{"compound": "SiF₃-H + H₂O₂ + F⁻ reaction in water oxidizing the Si-H bond", "system": "stepwise oxidation mechanism, with 3 additional explicit waters, etchant as a preformed complex at 1 M", "method": "ωB97M-V/SMD//B3LYP-D4", "remark": "this method missed its lab check; the change with temperature is unreliable", "activation free energy at 80 °C (largest rise from the reactants or any earlier minimum, on or off the pathway) [kJ/mol]": 77.4, "log10 of the pseudo-first-order Eyring rate constant per bond in s⁻¹ at 80 °C and 1 mol/L preassociated etchant": 1.4}
{"compound": "Ti-O bond breaking by H2O in the water-solvated Ti(OH)₃-OTi(OH)₃ cluster model of TiO₂", "system": "1 additional explicit water molecule(s), neat water, hydrolysis pathway", "method": "ωB97M-V/SMD//B3LYP-D4", "remark": "this method missed its lab check; the change with temperature is unreliable; the metal has fewer neighbors than in many solids, so may react far more easily than its film; the metal may hold too few waters; ωB97M-V's barriers on metals are below measured ones; forms with a further bridge, which can be much lower, were left out", "Gibbs free energy barrier at 80 °C (largest rise from the reactants or any preceding minimum) [kJ/mol]": 53.0, "log10 of the Eyring rate constant per bond (s⁻¹) in pure water at 80 °C": 5.0, "Gibbs free energy barrier at 160 °C (largest rise from the reactants or any preceding minimum) [kJ/mol]": 66.4, "log10 of the Eyring rate constant per bond (s⁻¹) in pure water at 160 °C": 4.9}
{"compound": "the aqueous cleavage of the Ti-O bond of Ti(OH)3-OSi(OH)3 (a cluster model of a silicate of Ti) by HF", "system": "3 further explicit waters, etchant at 1 mol/L, a path on which the metal first binds the new group", "method": "ωB97M-V/SMD//B3LYP-D4", "remark": "this method missed its lab check; the change with temperature is unreliable; the metal has fewer neighbors than in many solids, so may react far more easily than its film; the metal may hold too few waters; ωB97M-V's barriers on metals are below measured ones; forms with a further bridge, which can be much lower, were left out", "Gibbs free energy barrier at 80 °C (largest rise from the reactants or any preceding minimum) [kJ/mol]": 47.5, "log10 k (Eyring, per bond, k in s⁻¹, 80 °C, 1 M etchant)": 5.8}
{"compound": "aqueous cleavage of the Si-O bond of Si(OH)2-O in the ring Si(OH)2O(SiH2O) (a cluster model of strained SiO2) by OH⁻ with N(CH3)4⁺", "system": "associative route in 1 M pre-associated etchant with 3 extra explicit solvent waters", "method": "ωB97M-V/SMD//B3LYP-D4", "remark": "this method missed its lab check; the change with temperature is unreliable", "Gibbs free energy barrier at 80 °C (largest rise from the reactants or any preceding minimum) [kJ/mol]": 38.1, "log10 of the pseudo-first-order Eyring rate constant per bond in s⁻¹ at 80 °C and 1 mol/L preassociated etchant": 7.2}
{"compound": "cleavage of the Ge–Ge bond in the Ge cluster model Ge(GeH₃)(OH)₂-GeH₃ by aqueous OH⁻", "system": "2 additional explicit water molecules, 1 M etchant, associative mechanism", "method": "ωB97M-V/SMD//B3LYP-D4", "remark": "this method missed its lab check; the change with temperature is unreliable; ωB97M-V's barriers for Ge and SiGe are far above those from measured etch rates", "Gibbs free energy barrier at 80 °C (largest rise from the reactants or any preceding minimum) [kJ/mol]": 69.5, "log10 k (Eyring, per bond, k in s⁻¹, 80 °C, 1 M etchant)": 2.6}
{"compound": "aqueous cleavage of the Ti-N bond of Ti(OH)3-NHTi(OH)3 (a cluster model of the oxidised surface of a nitride of Ti) by NH2OH (by its O)", "system": "3 added explicit waters, c(etchant) = 1 mol/L, via initial addition of the new group to the metal", "method": "ωB97M-V/SMD//B3LYP-D4", "remark": "this method missed its lab check; the change with temperature is unreliable; rough, as its top isn't a saddle; the metal has fewer neighbors than in many solids, so may react far more easily than its film; the metal may hold too few waters; ωB97M-V's barriers on metals are below measured ones; forms with a further bridge, which can be much lower, were left out", "Gibbs free energy barrier at 80 °C (largest rise from the reactants or any preceding minimum) [kJ/mol]": 19.1, "log10 k (Eyring, per bond, k in s⁻¹, 80 °C, 1 M etchant)": 10.0}
{"compound": "aqueous cleavage of the Si-O bond of Si-OH at a corner of the cage Si4O6, whose other corners bear H (a cluster model of SiO2) by acid hydrolysis with H3O⁺", "system": "3 additional explicit water molecules, 1 M etchant, associative mechanism", "method": "ωB97M-V/SMD//B3LYP-D4", "remark": "this method missed its lab check; the change with temperature is unreliable; probably too high, as the hydronium must stay beside the bond", "Gibbs free energy barrier at 80 °C (largest rise from the reactants or any preceding minimum) [kJ/mol]": 85.8, "log10 k (Eyring, per bond, k in s⁻¹, 80 °C, 1 M etchant)": 0.2, "Gibbs free energy barrier at 160 °C (largest rise from the reactants or any preceding minimum) [kJ/mol]": 102.4, "log10 k (Eyring, per bond, k in s⁻¹, 160 °C, 1 M etchant)": 0.6}
{"compound": "Si–Si cleavage step in silicon wet etching by aqueous HF with H₃O⁺ (cluster model SiH(SiH₃)(OH)-SiH₃)", "system": "associative route in 1 M pre-associated etchant with 3 extra explicit solvent waters", "method": "ωB97M-V/SMD//B3LYP-D4", "remark": "this method missed its lab check; the change with temperature is unreliable", "Gibbs free energy barrier at 80 °C (largest rise from the reactants or any preceding minimum) [kJ/mol]": 118.7, "log10 of the pseudo-first-order Eyring rate constant per bond in s⁻¹ at 80 °C and 1 mol/L preassociated etchant": -4.7}
{"compound": "Si-Ge bond breaking by H2O in the water-solvated Si(GeH₃)(OH)₂-GeH₃ cluster model of SiGe", "system": "6 additional explicit water molecules, pure water, associative mechanism", "method": "ωB97M-V/SMD//B3LYP-D4", "remark": "this method missed its lab check; the change with temperature is unreliable; ωB97M-V's barriers for Ge and SiGe are far above those from measured etch rates", "Gibbs free energy barrier at 80 °C (largest rise from the reactants or any preceding minimum) [kJ/mol]": 85.7, "log10 of the Eyring rate constant per bond (s⁻¹) in pure water at 80 °C": 0.2, "Gibbs free energy barrier at 160 °C (largest rise from the reactants or any preceding minimum) [kJ/mol]": 103.2, "log10 of the Eyring rate constant per bond (s⁻¹) in pure water at 160 °C": 0.5}
{"compound": "Si-Si bond oxidation in an aqueous medium with HO₂⁻ as the oxidant (silicon represented by a SiH(SiH₃)₂-SiH₃ cluster)", "system": "multi-step oxidation in 1 M etchant, no added explicit water molecules", "method": "ωB97M-V/SMD//B3LYP-D4", "remark": "this method missed its lab check; the change with temperature is unreliable; with so few waters the barrier may be far off", "Gibbs free energy barrier at 80 °C (largest rise from the reactants or any preceding minimum) [kJ/mol]": 28.3, "log10 k (Eyring, per bond, k in s⁻¹, 80 °C, 1 M etchant)": 8.7}
{"compound": "aqueous scission of the Si-Si bond in SiH(OH)-Si by water, assisted by NH₃, on the edge of a 10-atom silicon cage terminated with H, a cluster model of Si (100)", "system": "3 additional explicit water molecules, 1 M etchant, direct pathway without adduct formation", "method": "ωB97M-V/SMD//B3LYP-D4", "remark": "this method missed its lab check; the change with temperature is unreliable", "Gibbs free energy barrier at 80 °C (largest rise from the reactants or any preceding minimum) [kJ/mol]": 58.4, "log10 k (Eyring, per bond, k in s⁻¹, 80 °C, 1 M etchant)": 4.2}
{"compound": "Al–P bond scission in AlCl₂(H₂O)-PH₂, a molecular model of AlP, via acidic hydrolysis with H₃O⁺ in water", "system": "with 3 extra water molecules treated explicitly, 1 mol L⁻¹ etchant, via hydrolysis", "method": "ωB97M-V/SMD//B3LYP-D4", "remark": "this method missed its lab check; the change with temperature is unreliable; the metal has fewer neighbors than in many solids, so may react far more easily than its film; the metal may hold too few waters; ωB97M-V's barriers on metals are below measured ones", "Gibbs free energy barrier at 80 °C (largest rise from the reactants or any preceding minimum) [kJ/mol]": 57.8, "log10 k (Eyring, per bond, k in s⁻¹, 80 °C, 1 M etchant)": 4.3, "Gibbs free energy barrier at 160 °C (largest rise from the reactants or any preceding minimum) [kJ/mol]": 74.8, "log10 k (Eyring, per bond, k in s⁻¹, 160 °C, 1 M etchant)": 3.9}
{"compound": "aqueous acid etch step on an oxidized Hf nitride surface (cluster Hf(OH)₃-NHHf(OH)₃, Hf-N bond hydrolyzed with H₃O⁺)", "system": "with 3 extra water molecules treated explicitly, 1 mol L⁻¹ etchant, via hydrolysis", "method": "ωB97M-V/SMD//B3LYP-D4", "remark": "this method missed its lab check; the change with temperature is unreliable; the vibrations don't confirm a saddle; the metal has fewer neighbors than in many solids, so may react far more easily than its film; the metal may hold too few waters; ωB97M-V's barriers on metals are below measured ones; forms with a further bridge, which can be much lower, were left out", "Gibbs free energy barrier at 80 °C (largest rise from the reactants or any preceding minimum) [kJ/mol]": 54.8, "log10 k (Eyring, per bond, k in s⁻¹, 80 °C, 1 M etchant)": 4.8, "Gibbs free energy barrier at 160 °C (largest rise from the reactants or any preceding minimum) [kJ/mol]": 54.7, "log10 k (Eyring, per bond, k in s⁻¹, 160 °C, 1 M etchant)": 6.4}
{"compound": "B(OH)₂-OSi(OH)₃ + H₃PO₄ reaction in water (B–O cleavage, borosilicate glass cluster model)", "system": "6 additional explicit water molecules, 1 M etchant, associative mechanism", "method": "ωB97M-V/SMD//B3LYP-D4", "remark": "this method missed its lab check; the change with temperature is unreliable", "Gibbs free energy barrier at 80 °C (largest rise from the reactants or any preceding minimum) [kJ/mol]": 66.2, "log10 k (Eyring, per bond, k in s⁻¹, 80 °C, 1 M etchant)": 3.1, "Gibbs free energy barrier at 160 °C (largest rise from the reactants or any preceding minimum) [kJ/mol]": 83.6, "log10 k (Eyring, per bond, k in s⁻¹, 160 °C, 1 M etchant)": 2.9}
{"compound": "the aqueous cleavage of the Ge-H bond of GeH(GeH3)2-H (a cluster model of germanium) by NH2O⁻", "system": "3 further explicit waters, etchant at 1 mol/L, associative path", "method": "ωB97M-V/SMD//B3LYP-D4", "remark": "this method missed its lab check; the change with temperature is unreliable; ωB97M-V's barriers for Ge and SiGe are far above those from measured etch rates", "Gibbs free energy barrier at 80 °C (largest rise from the reactants or any preceding minimum) [kJ/mol]": 130.7, "log10 k (Eyring, per bond, k in s⁻¹, 80 °C, 1 M etchant)": -6.5}
{"compound": "acidic hydrolysis of Si(SiH₃)₃–Cl (a cluster model for Si after halogen-based etching) at its Si–Cl bond by H₃O⁺ in water", "system": "no further explicit solvent waters, etchant at 1 M, direct pathway, no adduct", "method": "ωB97M-V/SMD//B3LYP-D4", "remark": "this method missed its lab check; the change with temperature is unreliable; with so few waters the barrier may be far off", "Gibbs free energy barrier at 80 °C (largest rise from the reactants or any preceding minimum) [kJ/mol]": 196.5, "log10 k (Eyring, per bond, k in s⁻¹, 80 °C, 1 M etchant)": -16.2, "Gibbs free energy barrier at 160 °C (largest rise from the reactants or any preceding minimum) [kJ/mol]": 205.8, "log10 k (Eyring, per bond, k in s⁻¹, 160 °C, 1 M etchant)": -11.9}
{"compound": "reaction in which aqueous H₂O₂ retains its O–O bond while splitting the W–N bond of a WO₂(OH)-NHWO₂OH cluster mimicking an oxidized tungsten nitride surface", "system": "3 added explicit waters, c(etchant) = 1 mol/L, via initial addition of the new group to the metal", "method": "ωB97M-V/SMD//B3LYP-D4", "remark": "this method missed its lab check; the change with temperature is unreliable; the metal has fewer neighbors than in many solids, so may react far more easily than its film; the metal may hold too few waters; ωB97M-V's barriers on metals are below measured ones; forms with a further bridge, which can be much lower, were left out", "activation free energy at 80 °C (largest rise from the reactants or any earlier minimum, on or off the pathway) [kJ/mol]": 31.9, "log10 k (Eyring, per bond, k in s⁻¹, 80 °C, 1 M etchant)": 8.2}